First-principles data

| Crystal | Symmetry | Case | Theory | Remark | Result |
|---|---|---|---|---|---|
| CdMgS2 | Pmn21 | - | PET-OMat-S (machine-learned potential) | - | volume 25 Å³ per atom |
| ordered Mg0.75Zn0.25Se | R-3m | - | WC | without LO-TO splitting | highest-frequency Γ mode without LO–TO splitting 334 cm-1 |
| Na2PtSe2 | Cmc21 | - | HSE06 hybrid DFT | - | maximum first-shell bond length around platinum 2.473 Å |
| RbK3Br4F4 | Amm2 | - | optB88-vdW | - | calculated band-gap energy 1.7 eV |
| Ti2C | P-31m | - | WC | - | density of electronic states g(E) within roughly 0.2 eV on either side of the Fermi level 1.026 states/eV per atom |
| SrSnF6 | P312 | +5.4% shear deformation between [11-20] and [1-100] | HLE17 | - | calculated band-gap energy 6.7 eV |
| Fe3N | P6322 | - | r2SCAN meta-GGA | - | lowest ω_opt(Γ) (< 0 if imaginary) 82.69 cm-1 |
| GaAl2P3 | I-4m2 | (001) plane strained biaxially by -1% | DFT-LDA | - | calculated band-gap energy 1.3 eV |
| Be3ZnSe4 | P-43m | at 4 GPa | DFT (PBEsol) | - | static dielectric constant 8 |
| Al2S3 | R-3 | - | PET-MAD-S 1.6+D3(BJ) (machine-learned potential) | - | average κ_L at 300 K 7.538 W m-1 K-1; lattice contribution to the thermal conductivity normal to the c axis at 300 K 8.314 W m-1 K-1; lattice thermal conductivity in the c direction at 300 K 5.988 W m-1 K-1; Tr(κ_L)/3 at 300 K with zero isotopic mass variance 7.562 W m-1 K-1 |
| Sc2GaAlN4 | P4/mmm | - | PET-OMAD-S+D3(BJ) (machine-learned potential) | - | bulk elastic modulus 222 GPa |
| CdPtSn2O6 | Cmmm | uniaxially strained by +0.75% along [001] | DFT (PBEsol) | without LO-TO splitting | highest-frequency Γ mode without LO–TO splitting 703 cm-1 |